DFT results

Task: estimate the HSE06 result for interstitial O near the a-SiO$_2$/a-InGaZnO$_4$ interface (model 2) (in amorphous SiO$_2$, 1.1 Å away from interface 2, relaxed coordination 1 × In + 1 × O in charge state +1 and 3 × In in charge state -2) (remark: one site in one model; the defect moves or rebonds away from this site).
Answer: total spin magnetization in charge state -2 0.00 μ_B, length of the shortest bond formed by the O atom, with In, charge state -2 2.035 Å and IAO atomic charge of O for the defect in charge state -2 -0.86 e

Task: estimate the HSE06 result for C_i near SiO$_2$ on polar-face 4H-SiC (model 3) (3.6 Å into the 4H-SiC from interface 2, the C face, (000-1), of 4H-SiC against SiO2, bonded to 1 C + 3 Si at charge +2, bonded to 1 C + 3 Si at charge -2) (remark: one site in one model).
Answer: total spin magnetization in charge state 0 0.00 μ_B, shortest bond distance from the C atom, to a neighboring C, charge state 0 1.393 Å and IAO atomic charge of C for the defect in charge state 0 -0.81 e

Q: What does HSE06 give for an O vacancy with 2 N in place of 2 O beside it near the interface of orthorhombic HfO2(100) on amorphous SiO2 (within orthorhombic-phase HfO$_2$ at a distance of 0.3 Å from interface 1) (remark: one site in one model; the defect moves or rebonds away from this site)?
A: The total spin magnetization in charge state 0 is 0.00 μ_B.